Computed values

Q: What does DFT (PBEsol) give for the (110) surface plane of tetrataenite (FeNi) (slab thickness = 8.7 Å)?
A: The magnetic moment per atom is 1.68 μ_B/atom.

Task: estimate the DFT (PBEsol) result for Hf at the Ti position in G-phase Ni16Ti6Ge7 (site fraction 1/6).
Answer: density of electronic states g(E) within roughly 0.4 eV on either side of the Fermi level 0.691 states/eV per atom

Task: estimate the DFT (PBE) result for a (100)-oriented rutile-type IrO2 surface (slab thickness = 11.4 Å).
Answer: E_vac − E_F 6.08 eV

Q: What does DFT (PBEsol) give for an atomically thin sheet of ReMoSe3S?
A: The heat of formation is -0.47 eV per atom.